Calculated properties

orthorhombic BaSr2MnSe4 (Cmcm) by r2SCAN+rVV10 shifted to the HSE06 gap => long-wavelength limit of the optical refractive index n∞ 2.24, clamped-ion dielectric permittivity ε(∞) 5.02, 589 nm refractive index 2.36, double refraction at long wavelengths 0.024, birefringence value (Δn) at λ = 589 nm 0.025, V-number 13
monoclinic Cs2Li2PaS4 (C2/m) by r2SCAN+rVV10 shifted to the HSE06 gap => long-wavelength limit of the optical refractive index n∞ 2.05, clamped-ion dielectric permittivity ε(∞) 4.21, 589 nm refractive index 2.14, double refraction at long wavelengths 0.068, birefringence value (Δn) at λ = 589 nm 0.110, photon energy hν at the 1 per micron onset of direct absorption 2.45 eV
monoclinic KSr2LaTe4 (P2/m) by r2SCAN+rVV10 shifted to the HSE06 gap => long-wavelength limit of the optical refractive index n∞ 2.44, clamped-ion dielectric permittivity ε(∞) 5.98, 589 nm refractive index 2.73, double refraction at long wavelengths 0.101, birefringence value (Δn) at λ = 589 nm 0.164, photon energy hν at the 1 per micron onset of direct absorption 2.65 eV
β-TeI by r2SCAN shifted to the HSE06 gap+SOC => long-wavelength limit of the optical refractive index n∞ 3.49, clamped-ion dielectric permittivity ε(∞) 12.2, 589 nm refractive index 4.60, double refraction at long wavelengths 0.575, birefringence value (Δn) at λ = 589 nm 1.467, photon energy hν at the 1 per micron onset of direct absorption 1.39 eV [experimental value: TeI (α, P-1): electronic permittivity = 12]
trigonal HgS2O6F2 (P-3) by r2SCAN+rVV10 shifted to the HSE06 gap => long-wavelength limit of the optical refractive index n∞ 1.60, clamped-ion dielectric permittivity ε(∞) 2.56, 589 nm refractive index 1.62, double refraction at long wavelengths 0.064, birefringence value (Δn) at λ = 589 nm 0.067, V-number 55
Ba4SbAsO (I4mm) by r2SCAN+rVV10 shifted to the HSE06 gap => long-wavelength limit of the optical refractive index n∞ 2.78, clamped-ion dielectric permittivity ε(∞) 7.71, 589 nm refractive index 3.26, double refraction at long wavelengths 0.024, birefringence value (Δn) at λ = 589 nm 0.445, photon energy hν at the 1 per micron onset of direct absorption 1.23 eV
Bi2MnTe4 (C2/m) by r2SCAN+rVV10 shifted to the HSE06 gap => long-wavelength limit of the optical refractive index n∞ 4.24, clamped-ion dielectric permittivity ε(∞) 17.9, 589 nm refractive index 5.62, double refraction at long wavelengths 0.321, birefringence value (Δn) at λ = 589 nm 1.339, photon energy hν at the 1 per micron onset of direct absorption 1.46 eV
monoclinic Pb3Zr2TiO9 (Cm) by r2SCAN shifted to the HSE06 gap => long-wavelength limit of the optical refractive index n∞ 2.32, clamped-ion dielectric permittivity ε(∞) 5.39, 589 nm refractive index 2.40, double refraction at long wavelengths 0.072, birefringence value (Δn) at λ = 589 nm 0.087, V-number 22
triclinic MgV6O5F19 (P1) by r2SCAN+U+rVV10 shifted to the HSE06 gap => long-wavelength limit of the optical refractive index n∞ 1.85, clamped-ion dielectric permittivity ε(∞) 3.41, 589 nm refractive index 1.91, double refraction at long wavelengths 0.156, birefringence value (Δn) at λ = 589 nm 0.197, V-number 18
orthorhombic BiSbS3 (Pnma) by r2SCAN shifted to the HSE06 gap+SOC => long-wavelength limit of the optical refractive index n∞ 3.53, clamped-ion dielectric permittivity ε(∞) 12.5, 589 nm refractive index 4.42, double refraction at long wavelengths 0.419, birefringence value (Δn) at λ = 589 nm 1.052, photon energy hν at the 1 per micron onset of direct absorption 1.55 eV
monoclinic C17H16O2 (P21) by r2SCAN+rVV10 shifted to the HSE06 gap => long-wavelength limit of the optical refractive index n∞ 1.78, clamped-ion dielectric permittivity ε(∞) 3.16, 589 nm refractive index 1.83, double refraction at long wavelengths 0.131, birefringence value (Δn) at λ = 589 nm 0.144, V-number 22
Li5PuO5 (C2/m) by r2SCAN shifted to the HSE06 gap => long-wavelength limit of the optical refractive index n∞ 1.86, clamped-ion dielectric permittivity ε(∞) 3.45, 589 nm refractive index 1.90, double refraction at long wavelengths 0.063, birefringence value (Δn) at λ = 589 nm 0.070, V-number 28
trigonal InGaThBr6 (P-31c) by r2SCAN+rVV10 shifted to the HSE06 gap => long-wavelength limit of the optical refractive index n∞ 2.00, clamped-ion dielectric permittivity ε(∞) 4.02, 589 nm refractive index 2.09, double refraction at long wavelengths 0.063, birefringence value (Δn) at λ = 589 nm 0.072, V-number 16
rhombohedral TlCaTeBr (R3m) by r2SCAN+rVV10 shifted to the HSE06 gap => long-wavelength limit of the optical refractive index n∞ 2.41, clamped-ion dielectric permittivity ε(∞) 5.82, 589 nm refractive index 2.62, double refraction at long wavelengths 0.023, birefringence value (Δn) at λ = 589 nm 0.012, V-number 8.6
monoclinic Na2In2S3 (C2/m) by r2SCAN shifted to the HSE06 gap => long-wavelength limit of the optical refractive index n∞ 2.28, clamped-ion dielectric permittivity ε(∞) 5.18, 589 nm refractive index 2.45, double refraction at long wavelengths 0.032, birefringence value (Δn) at λ = 589 nm 0.135, photon energy hν at the 1 per micron onset of direct absorption 2.39 eV
Cu2HfSeS2 (C2/m) by r2SCAN shifted to the HSE06 gap => long-wavelength limit of the optical refractive index n∞ 2.94, clamped-ion dielectric permittivity ε(∞) 8.64, 589 nm refractive index 3.44, double refraction at long wavelengths 0.068, birefringence value (Δn) at λ = 589 nm 0.329, photon energy hν at the 1 per micron onset of direct absorption 1.78 eV